Computed values

When Y₂ScIrIn₃Sn₂ (No. 38) is calculated with PBEsol (remark: without LO-TO splitting), the maximum zone-center phonon frequency (no LO-TO splitting) is 197 cm⁻¹.
We ran SCAN+rVV10 on Ga₄SnSb₂Se (No. 121) and found that its calculated VBM–CBM gap is 0.00 eV.